Calculated properties

m-zirconium dioxide, N_{O}-Y_{Zr}, charge +1, spin 1/2, on the O site with 3 Zr at a mean 2.09 Å, about C1 symmetry, nucleus: Zr with 7 O at 2.07 to 2.32 Å, 3.19 Å from the atom with the most spin by hybrid DFT (HSE06) (remark: the isotropic part is numerically unsure by about 3 MHz; the isotropic part lacks core polarization) -> ⁹¹Zr isotropic hyperfine coupling constant -13.0 MHz